{"formula": "CrNbP3", "sg": "No. 11", "xc": "r2SCAN+rVV10", "volume [Å³ per atom]": 15.2}
{"formula": "Ti2In3N5", "sg": "No. 1", "xc": "DFT-r2SCAN", "energy of formation [eV per atom]": -0.79}
{"formula": "Sc2IrO5", "sg": "Cc", "xc": "DFT-r2SCAN", "density [g/cm³]": 6.54, "energy above competing phases [meV/atom]": 88, "cohesive energy [eV/atom]": 6.35, "states at Fermi level [per eV per atom]": 0.22}
{"formula": "Al3Co3Mn", "sg": "No. 166", "xc": "DFT-r2SCAN", "volume [Å³ per atom]": 12.9}
{"formula": "SnPdNi2O5", "sg": "No. 15", "xc": "r2SCAN+U+rVV10", "energy of formation [eV per atom]": -1.25}
{"formula": "CuMgCoO3", "sg": "P21/m", "xc": "r2SCAN+U", "density [g/cm³]": 5.44, "energy above competing phases [meV/atom]": 73}
{"formula": "Mn2AcSi2", "sg": "No. 139", "xc": "DFT-r2SCAN", "largest atomic moment [μB]": 3.62, "magnetisation [T]": 0.00, "size of the spin polarisation at Fermi level [%]": 0.00, "lead of parallel spins over the best other order [meV per magnetic atom]": -139}
{"formula": "Mg2TiNbO5N", "sg": "P-1", "xc": "DFT-r2SCAN", "shear modulus [GPa]": 88, "Young's modulus [GPa]": 225}
{"formula": "AlW2Ti", "sg": "No. 225", "case": "(211) facet", "xc": "DFT-r2SCAN", "remark": "perhaps lowered by a distortion", "surface energy [J/m²]": 1.78}
{"formula": "Ca2SbN3", "sg": "C2/m", "xc": "AFQMC on cohesion (against r2SCAN)", "correction by AFQMC to the cohesive energy [eV per atom]": -0.07}
{"formula": "Sn2SiO6", "sg": "No. 14", "xc": "r2SCAN+rVV10", "energy of formation [eV per atom]": -2.22}
{"formula": "ordered MgSn0.5Ge0.5P2", "sg": "No. 82", "xc": "DFT-r2SCAN", "shear modulus [GPa]": 32, "Young's modulus [GPa]": 83}
{"formula": "CaAu3BiF2", "sg": "P21/m", "xc": "DFT-r2SCAN", "density [g/cm³]": 10.91, "energy above competing phases [meV/atom]": 60, "cohesive energy [eV/atom]": 4.10, "states at Fermi level [per eV per atom]": 0.18}
{"formula": "CoNdAsO", "sg": "No. 129", "xc": "DFT-r2SCAN", "energy of formation [eV per atom]": -1.91}
{"formula": "Fe2Ti", "sg": "No. 194", "xc": "PBEsol+DMFT at 600 K with a fixed double counting, paramagnetic", "paramagnet's gap by DMFT [eV]": 0.0, "mass enhancement by DMFT": 1.90, "electronic heat capacity coefficient γ by DMFT, per formula unit [mJ/(mol K²)]": 23.7, "largest instantaneous local moment along one axis by DMFT [μB]": 1.99, "paramagnet's largest lasting local moment along one axis by DMFT [μB]": 0.83}
{"formula": "AlGaZnAs2Se", "sg": "No. 31", "xc": "DFT-HSE06", "energy of formation [eV per atom]": -0.64}